Computed values

* reaction Ru(acac)3* → Ru(CH$_{3}$C(O)CHC(CH$_{2}$)O)(acac)2* + H* on Ru(0001) precovered with 15.7 Si per nm², 1.59 nm² cell, acac: acetylacetonate: r2SCAN+rVV10//rev-vdW-DF2 (remark: the same calculation in rev-vdW-DF2 missed its lab check on clean surfaces' barriers; the search may have missed a lower arrangement of the layer) transition-state energy relative to the adsorbed reactant 0.69 eV, transition-state energy relative to the separately adsorbed products 3.87 eV, E$_{a}$,app (from the gas-phase reactant) -0.66 eV
* the reaction SiH2N(CH3)2* → N(CH3)2* + SiH2* on Ni/Si-terminated NiSi(010) (axes b < a < c): rev-vdW-DF2 (remark: this method missed its lab check) transition-state energy relative to the adsorbed reactant 0.21 eV
* decomposition of adsorbed SiHCl$_{3}$ to adsorbed SiHCl$_{2}$ and adsorbed Cl on silicon-terminated tetragonal MoSi$_{2}$(112) with 8.1 preadsorbed chlorine atoms per square nanometer, lateral cell area: 1.24 nm²: optB88-vdW//rev-vdW-DF2 (remark: the same calculation in rev-vdW-DF2 missed its lab check on clean surfaces' barriers; the surface itself rearranges; the layer has a lower arrangement that the search missed; the layer rearranges into a higher form than its reference, and a lower one may exist; may include a further rebuilding of the surface) transition-state energy relative to the adsorbed reactant 2.78 eV
* the reaction Al(CH3CH(CH2)CH3)2(dmap)* → Al(CH3CH(CH2)CH3)2* + dmap* on Al-terminated Ni2Al3(10-11), dmap: 1-dimethylamino-2-propoxide: optB88-vdW//rev-vdW-DF2 (remark: the same calculation in rev-vdW-DF2 missed its lab check) transition-state energy relative to the adsorbed reactant 0.63 eV, E$_{a}$,app (from the gas-phase reactant) -1.53 eV
* AlI$_{3}$* → AlI$_{2}$* + I* on Al/Ni-terminated NiAl(110) with 1.2 iPr-dad per nm², 1.64 nm² cell, iPr-dad: 1,4-diisopropyl-1,4-diazabutadiene: rev-vdW-DF2 (remark: this method missed its lab check on clean surfaces' barriers; an adsorbed state may be short-lived; an earlier saddle may be higher) transition-state energy relative to the adsorbed reactant 0.13 eV
* transfer of one hydrogen atom from Si$_{3}$H$_{8}$* to the surface, leaving SiH$_{3}$SiH$_{2}$SiH$_{2}$*, on CoSi(100) (Co/Si-terminated, 3.4 preadsorbed CH$_{2}$CHCH$_{2}$/nm²), lateral cell area: 1.17 nm²: r2SCAN+rVV10//rev-vdW-DF2 (remark: the same calculation in rev-vdW-DF2 missed its lab check on clean surfaces' barriers; the layer rearranges into a higher form than its reference, and a lower one may exist; it may split as it lands; the slab's lower magnetic state isn't used) transition-state energy relative to the adsorbed reactant 0.07 eV
* the reaction MoF6* → MoF5* + F* on Mo(110) precovered with 10.7 O per nm², 1.12 nm² cell: r2SCAN+rVV10//rev-vdW-DF2 (remark: the same calculation in rev-vdW-DF2 missed its lab check on clean surfaces' barriers; the layer rearranges into a higher form than its reference, and a lower one may exist; an adsorbed state may be short-lived; the layer has a lower arrangement that the search missed) transition-state energy relative to the adsorbed reactant 0.26 eV
* surface reaction SiI$_{3}$OCH(CH$_{3}$)$_{2}$_ads → SiI$_{2}$OCH(CH$_{3}$)$_{2}$_ads + I_ads on Ti$_{5}$Si$_{3}$(0001), Si/Ti termination: optB88-vdW//rev-vdW-DF2 (remark: the same calculation in rev-vdW-DF2 missed its lab check; the program warned about an electronic state; an adsorbate has partly split; it probably has a faster way to split) transition-state energy relative to the adsorbed reactant 0.08 eV
* decomposition of surface-bound Ir(CH$_{2}$CHCH$_{2}$) to surface-bound Ir(CH$_{2}$CHCH) and hydrogen adatom on Ir(100): RPBE//rev-vdW-DF2 transition-state energy relative to the adsorbed reactant 0.32 eV
* cyclo[CH$_{2}$CH$_{2}$CH$_{2}$CH$_{2}$CHCH]* + * → cyclo[CH$_{2}$CH$_{2}$CH$_{2}$CHCHCH]* + H* on RuAl(110) (Al/Ru-terminated): RPBE//rev-vdW-DF2 transition-state energy relative to the adsorbed reactant 0.30 eV, E$_{a}$,app (from the gas-phase reactant) 0.26 eV
* reaction Zn(iPr-amd)(C2H5)* → Zn(iPr-amd)* + C2H5* on Co(0001), iPr-amd: N,N'-diisopropylacetamidinate: rev-vdW-DF2 (remark: this method missed its lab check) transition-state energy relative to the adsorbed reactant 0.43 eV, E$_{a}$,app (from the gas-phase reactant) -1.79 eV
* the reaction Ta(CH3O)5(NH3)* → Ta(CH3O)5* + NH3* on N-terminated ε-TaN(10-11): rev-vdW-DF2 (remark: this method missed its lab check) transition-state energy relative to the adsorbed reactant 0.20 eV
* reaction Ti(N(CH3)2)3(Cp)* → Ti(cyclo[CCHCHCHCH])(N(CH3)2)3* + H* on Si/Ti-terminated C54-TiSi2(131) (axes a < b < c): RPBE//rev-vdW-DF2 (remark: an adsorbate's ring lies on the surface, and has nearly left its metal; the barrier may be too low, as DFT didn't follow the whole path; the reactant is unbound in this method, so this means little) transition-state energy relative to the adsorbed reactant 0.19 eV
* the reaction AlCl3* → AlCl2* + Cl* on Al/Sc-terminated Al3Sc(111) precovered with 3.0 (Cp) per nm², 2.03 nm² cell: optB88-vdW//rev-vdW-DF2 (remark: the same calculation in rev-vdW-DF2 missed its lab check on clean surfaces' barriers; the surface itself rearranges; the saddle has no imaginary mode on a rigid slab; may include a further rebuilding of the surface) transition-state energy relative to the adsorbed reactant 0.38 eV
* reaction Hf(HN(CH3)2)(NH2)(Cp)* → Hf(NH2)(Cp)* + HN(CH3)2* on Hf/N-terminated HfN(100): optB88-vdW//rev-vdW-DF2 (remark: the same calculation in rev-vdW-DF2 missed its lab check) transition-state energy relative to the adsorbed reactant 0.08 eV
* SiH$_{3}$CH$_{3}$* scission to SiH$_{2}$CH$_{3}$* + H* on Si-terminated PtSi (011) (axis convention b < a < c) precovered by 7.6 F nm⁻², lateral cell area: 1.58 nm²: optB88-vdW//rev-vdW-DF2 (remark: the same calculation in rev-vdW-DF2 missed its lab check on clean surfaces' barriers; the surface itself rearranges; the layer rearranges into a lower form than its reference; it may split as it lands; the layer has a lower arrangement that the search missed; the saddle has no imaginary mode on a rigid slab; counts from the reactant's rearranged layer; the top may be too high, as its layer is in a higher form than the reactant's; may include a further rebuilding of the surface) transition-state energy relative to the adsorbed reactant 0.74 eV